Formula	Symmetry	Case	observed	Method	Remark	Result
CuNb2S5O	P1, triclinic	+1.5% uniaxial deformation along [010]	-	PBEsol+U	-	DOS near E_F (about ±0.2 eV) 0.303 states/eV per atom
AgTl2GaF6	P-3m1, trigonal	-	-	r2SCAN+SOC	-	E_f -2.1 eV/atom
CaPbO2S	P4mm, tetragonal	-	-	SevenNet-l3i5 (machine-learned potential)	without LO-TO splitting	maximum zone-center phonon frequency (no LO-TO splitting) 446 1/cm
RbIn4	I4/mmm, tetragonal	-	-	DFT-PBEsol	-	DOS near E_F (about ±0.2 eV) 0.329 states/eV per atom; directionally averaged bare plasma frequency 4.610 eV; bare in-plane plasma frequency ω_p,ab 5.256 eV; ħω_p,c 2.915 eV; ρ_0λ averaged over transport directions 22.14 10⁻¹⁶ Ω m²; in-plane ρ_0 × λ (⊥ c) 17.30 10⁻¹⁶ Ω m²
NbSi3CGe3	R3m, rhombohedral	-	-	DFT-r2SCAN	without LO-TO splitting	maximum zone-center phonon frequency (no LO-TO splitting) 634 1/cm
Y6InBiO2	Fm-3m, cubic	+1% uniaxial deformation along [110]	-	AM05	-	DOS near E_F (about ±0.2 eV) 0.918 states/eV per atom
Ba2PdAuP2	P-6m2, hexagonal	-	-	DFT-HSE06	doubtful: the average over energy may be far from the value at the Fermi level itself, and can even change the other way	DOS near E_F (about ±0.2 eV) 0.171 states/eV per atom
Ba2Al3Ag	R-3m, rhombohedral	-	-	DFT-PBEsol	-	E_f -0.2 eV/atom
ordered AlP0.4As0.2Sb0.4	R3m, rhombohedral	-	-	DFT-PBEsol	-	Debye temperature Θ_D from the average sound velocity 364.9 K
CaF2	Fm-3m	-2% uniaxial strain along [110]	unstrained CaF2 (Fm-3m): band gap 11.8 eV	r2SCAN+D4	-	theoretical electronic band gap 8.1 eV
ordered TaReS3.5Se0.5	P3m1, trigonal	-	-	rVV10	-	bulk modulus 47 GPa
CsNa2LaI6	R3, rhombohedral	-	-	DFT-PBEsol	-	⟨ε_∞⟩ 3.576; isotropically averaged refractive index n(λ → ∞) 1.891; extraordinary minus ordinary refractive index 0.004